DFT results

PBE predicts that the (11-20) face of In2CS (space group R3m) (film 7.7 angstroms in thickness) has a mean nearest-neighbour (NN) spacing of 2.263 angstrom, a film thickness (nucleus to nucleus) of 6.101 angstrom and a smallest interatomic separation of 2.133 angstrom.

PBE gives the (10-10) face of Ti4Al2CN (space group P-3m1) (film 7.9 angstroms in thickness) a mean nearest-neighbour (NN) spacing of 2.229 angstrom, a film thickness (nucleus to nucleus) of 6.968 angstrom and a smallest interatomic separation of 2.030 angstrom.